Computed values

substitutional Ta at the Ti site 2.8 Å below the Si/Ti-terminated C54-TiSi2(131) surface, axis convention a < b < c
functional: rev-vdW-DF2
Ta height above the topmost atoms of the clean surface: -2.82 angstrom
distance of Ta from the ideal lattice position: 0.00 angstrom
Ta–Si NN distance: 2.59 angstrom
Ta–Ti NN distance: 3.11 angstrom
Bader net atomic charge Q(Ta): 0.74 e
maximum host-atom displacement: 0.05 angstrom